Computed values

Compound & Space group & System & Theory & Remark & Result & observed \\
\hline
Y$_2$Fe$_3$Ru & R$\bar{3}$m & - & PBEsol & - & crystallographic density D$_x$ 7.84 g/cm^3; energy above the lowest-energy combination of other phases 19 meV per atom; N(E$_F$) 0.76 per eV per atom & - \\
wolframite-type manganese(II) tungstate & - & - & r2SCAN+U & - & crystallographic density D$_x$ 7.22 g/cm^3; energy above the lowest-energy combination of other phases -96 meV per atom & density = 7.228 g/cm³ (wolframite, 298 K, X-ray diffraction) \\
Ba$_2$NiO$_4$ & I4/mmm & - & r2SCAN & - & formation energy from the elements -2.1 eV atom⁻¹ & - \\
Ge$_3$O$_5$ & Pbca & - & r2SCAN & - & magnetic moment per atom 0.0 μB per atom & - \\
Ca$_2$WAl & P$\bar{1}$ & - & r2SCAN & - & formation energy from the elements -0.1 eV atom⁻¹ & - \\
InGeTe3 & P-31m & - & r2SCAN+rVV10 & - & volume 32 Å³ per atom & - \\
trippkeite (CuAs$_2$O$_4$) & - & - & r2SCAN+U+rVV10 & - & formation energy from the elements -1.2 eV atom⁻¹ & - \\
Zr$_4$TaNbN$_6$ & P$\bar{6}$2m & - & r2SCAN & - & shear modulus of elasticity 119 GPa; Young's modulus (Y) 306 GPa & - \\
Ba$_4$Fe$_5$Ga$_3$O$_{16}$ & P1 & - & HSE06 & - & formation energy from the elements -2.2 eV atom⁻¹ & - \\
MnCoGe4 & I4/m & (211) surface & r2SCAN & - & surface energy σ 0.9 J m-2 & - \\
F6RaSn & F-43m & - & HSE06 & - & theoretical band gap 8.0 eV & - \\
Cr(OH)Cl$_2$ & Fddd & - & HSE06 & - & HSE06 mean altermagnetic band splitting 0.044 eV & - \\
NiPd$_3$ & Pm$\bar{3}$m & - & r2SCAN & - & largest local moment 1.05 Bohr magnetons; μ$_{0M}$ 0.42 T; modulus of the electron spin polarization P(E$_F$) 71 %; magnetic energy difference ΔE = E$_{other}$ − E$_{FM}$ (lowest-energy other order) 77 meV per magnetic atom & - \\
SrMnN & Cmcm & - & r2SCAN & - & incompressibility 50 GPa & - \\
AgHg$_2$InTe$_4$ & I$\bar{4}$2m & - & r2SCAN+rVV10 & - & magnetic moment per atom 0.0 μB per atom & - \\
LaSc3Si3 & Cc & - & r2SCAN & - & crystallographic density D$_x$ 4.01 g/cm^3; energy above the lowest-energy combination of other phases 30 meV per atom; cohesive energy E$_c$ 5.09 eV atom⁻¹; N(E$_F$) 0.76 per eV per atom & - \\
YIrB & I4$_1$md & - & r2SCAN & - & volume 16 Å³ per atom & - \\
NaSr$_2$ReO$_6$ & P2$_1$/c & - & r2SCAN & - & formation energy from the elements -2.5 eV atom⁻¹ & - \\
Na2O6OsV(111) surface & C2/m & - & r2SCAN & perhaps lowered by a distortion & surface energy σ 0.9 J m-2 & - \\
Tl$_5$Gd$_3$O$_{12}$ & R$\bar{3}$ & - & HSE06 & - & theoretical band gap 1.6 eV & - \\
Cs$_6$Ba$_2$CaI$_{12}$ & R$\bar{3}$ & (3$\bar{1}$$\bar{2}$1) face & r2SCAN & - & surface energy σ 0.1 J m-2 & - \\
RbCuMnSe$_2$ & I$\bar{4}$m2 & - & HSE06 & - & theoretical direct band gap 2.63 eV & - \\
KTiCd$_5$ & P$\bar{1}$ & - & r2SCAN & - & formation energy from the elements -0.1 eV atom⁻¹ & - \\
TiRuTeO$_7$ & C222$_1$ & - & r2SCAN+rVV10 & - & volume 11 Å³ per atom & - \\
HfTiMn$_4$ & F$\bar{4}$3m & - & PBEsol & - & magnetic moment per atom 0.4 μB per atom & - \\
InTiWN$_2$ & Amm2 & - & r2SCAN & - & volume 14 Å³ per atom & - \\
Y$_2$Cu$_2$O$_5$ & Pnma & - & r2SCAN+U & - & shear modulus of elasticity 53 GPa; Young's modulus (Y) 137 GPa & - \\
Pt$_4$Ga$_7$ & Fd$\bar{3}$m & - & r2SCAN & - & incompressibility 120 GPa & - \\
Sc$_5$MgSi & C2/m & - & r2SCAN & - & formation energy from the elements -0.3 eV atom⁻¹ & - \\
Ba$_3$Cu$_2$Ga & P6$_3$/mcm & - & r2SCAN & - & crystallographic density D$_x$ 4.46 g/cm^3; energy above the lowest-energy combination of other phases 13 meV per atom; cohesive energy E$_c$ 2.97 eV atom⁻¹; N(E$_F$) 0.65 per eV per atom & - \\
CaPd$_5$C$_3$ & P$\bar{3}$ & - & r2SCAN & the magnetic order is undecided & magnetic moment per atom 0.0 μB per atom & - \\
Ti$_6$MnGe & C2/m & - & r2SCAN & - & formation energy from the elements -0.2 eV atom⁻¹ & - \\